Ir2Ni2GeSi in P4mm, #99
functional: hybrid DFT (HSE06)
density of states N(E) averaged over approximately EF ± 0.2 eV: 0.583 states/eV per atom

Ti4GaC2S in P-6m2
functional: DFT-PBEsol
C33: 312.2 GPa
C44: 137.0 GPa
isotropic Poisson ratio (VRH): 0.189
longitudinal wave velocity of the polycrystalline aggregate: 8.121 km s⁻¹
transverse acoustic velocity vT in polycrystalline form: 5.030 km s⁻¹
Debye temperature from elastic constants: 707.1 K

K2CaZnF6 in Fm-3m, #225
functional: PET-MAD-S 1.6 (machine-learned potential)
longitudinal wave velocity of the polycrystalline aggregate: 5.643 km s⁻¹
transverse acoustic velocity vT in polycrystalline form: 2.987 km s⁻¹
Debye temperature from elastic constants: 402.9 K

TiNbRh4Al2 in Pmm2, #25
functional: LAK
remark: doubtful: the average over energy may be far from the value at the Fermi level itself, and can even change the other way
density of states N(E) averaged over approximately EF ± 0.2 eV: 0.625 states/eV per atom

Cu2SiO3 in Cmc21, -1.6% biaxial strain in the (100) plane
functional: rVV10
total energy per atom referenced to zero strain: 3.043 meV per atom
average in-plane normal stress (+ tensile, − compressive): -1.983 GPa

TaRuPtPd in Pmmm, #47
functional: hybrid DFT (HSE06)
density of states N(E) averaged over approximately EF ± 0.2 eV: 0.519 states/eV per atom
avg. Fermi velocity vF: 4.306 10⁵ m/s

AuZrAsO5 in C2/c
functional: DFT-PBEsol
remark: without LO-TO splitting
highest phonon wavenumber at q = 0 (without LO–TO splitting): 870 cm-1

CaCu4In in F-43m, #216, +0.75% [001] uniaxial strain
functional: LDA (VWN)
density of states N(E) averaged over approximately EF ± 0.2 eV: 0.473 states/eV per atom

HfMo5 in P4/mmm
functional: hybrid DFT (HSE06)
density of states N(E) averaged over approximately EF ± 0.2 eV: 0.416 states/eV per atom
GH: 115.1 GPa
E_VRH: 297.9 GPa
C11: 452.5 GPa
C12: 142.6 GPa
C13: 145.9 GPa

Al2Cu in C2/c, #15
functional: DFT-PBEsol
density of states N(E) averaged over approximately EF ± 0.2 eV: 0.336 states/eV per atom
free-carrier plasma energy averaged over all directions: 9.238 eV
direction-averaged ρλ: 6.922 10⁻¹⁶ Ω m²

HfGeO4 in C2/m, #12
functional: SevenNet-0 (machine-learned potential)
GH: 40.74 GPa
E_VRH: 111.6 GPa
isotropic Poisson ratio (VRH): 0.369
longitudinal wave velocity of the polycrystalline aggregate: 5.438 km s⁻¹
transverse acoustic velocity vT in polycrystalline form: 2.474 km s⁻¹
Debye temperature from elastic constants: 352.2 K

Heusler FeCo2Ge in Fm-3m, +2.4% uniaxial strain along [110], other dimensions held
functional: DFT (r2SCAN)
remark: without LO-TO splitting
highest phonon wavenumber at q = 0 (without LO–TO splitting): 252 cm-1

LiIn2AsS2 in I-4m2, #119
functional: PET-OMat-S (machine-learned potential)
remark: without LO-TO splitting
highest phonon wavenumber at q = 0 (without LO–TO splitting): 338 cm-1

Ta7Pt in I4/mmm, #139, -1% [100] uniaxial strain
functional: PET-MAD-S 1.6 (machine-learned potential)
V/N: 17 Å^3/atom

K2BeO2 in I4/mmm, #139
functional: hybrid DFT (HSE06)
computed electronic band gap: 4.2 eV

BaCu2In in R-3m, #166, at the lattice parameters of BaPt2In
functional: DFT (r2SCAN)
resistivity ρ at 300 K: 34 micro-ohm cm

epsilon-InSe, +2.25% shear deformation between [1-100] and [0001]
functional: DFT (LDA)
total energy per atom referenced to zero strain: 0.505 meV per atom
shear stress: 0.247 GPa

TaWAl in Fmm2, #42
functional: DFT-PBEsol
Debye temperature from elastic constants: 359.3 K

LaHfPt2Ge2 in P-3m1
functional: MS-B86bl
computed electronic band gap: 0.0 eV

Pt2AuAl in P4/mmm, #123
functional: hybrid DFT (HSE06)
lowest optical phonon frequency at Γ (imaginary shown as negative): 94.51 cm-1

Pb3SnSe3Te in R3m, #160
functional: GFN1-xTB (tight binding)
remark: without LO-TO splitting
highest phonon wavenumber at q = 0 (without LO–TO splitting): 198 cm-1

Hf4Cr in I4/m, #87
functional: DFT (r2SCAN)
V/N: 20 Å^3/atom

PdCu2Al in P4/mmm
functional: DFT-PBEsol
E_form: -0.4 eV per atom

Bi3SbSe6 in R3m, #160
functional: r²SCAN+D3(BJ)
effective mass of electrons: 0.16 m_e

Cd5S2Te3 in I-4m2, #119
functional: WC
E_form: -0.4 eV per atom

MgPt5 in Cmmm, #65, ε = +1.5% along [100], all other strain components zero
functional: DFT-PBEsol
density of states N(E) averaged over approximately EF ± 0.2 eV: 0.803 states/eV per atom
total energy per atom referenced to zero strain: 3.336 meV per atom
uniaxial stress (tension positive): 4.705 GPa

TaInS2 in P-6m2, #187, +2.4% [0001] uniaxial strain
functional: DFT (r2SCAN)
density of states N(E) averaged over approximately EF ± 0.2 eV: 0.371 states/eV per atom
avg. Fermi velocity vF: 5.356 10⁵ m/s
free-carrier plasma energy averaged over all directions: 3.965 eV
ħω_p,ab: 4.375 eV
ħω_p,c: 2.980 eV
direction-averaged ρλ: 20.45 10⁻¹⁶ Ω m²

Pt5Ag3 in R-3m
functional: EAM (force field)
C44: 54.13 GPa
isotropic Poisson ratio (VRH): 0.376
longitudinal wave velocity of the polycrystalline aggregate: 4.214 km s⁻¹
transverse acoustic velocity vT in polycrystalline form: 1.878 km s⁻¹
Debye temperature from elastic constants: 255.1 K

orthorhombic Bi2SiO5 in Cmc21, #36, -1% [100] uniaxial strain
functional: DFT (r2SCAN)
maximum first-shell bond length around silicon: 1.666 Å
average transverse strain: 0.249 %

SrCdO2 in Pnma, #62, at the lattice parameters of SrZnO2
functional: r²SCAN+D3(BJ)-ATM
remark: without LO-TO splitting
highest phonon wavenumber at q = 0 (without LO–TO splitting): 619 cm-1

Ni6Ge2Si in P-62m, #189, +2% (0001) biaxial strain, out-of-plane dimension fixed
functional: hybrid DFT (HSE06)
density of states N(E) averaged over approximately EF ± 0.2 eV: 0.210 states/eV per atom

SnPbSSe in Cm, #8
functional: DFT (LDA)
E_form: -0.5 eV per atom